First-principles data

1. cubic MnNiPdAl (#216): r2SCAN cell volume per atom 13.3 Å3/atom
2. Hf5In2C3 (R-3m): r2SCAN absorptive part of the interband relative permittivity at 3 eV 13, absorptive part of the interband relative permittivity at 5 eV 8.6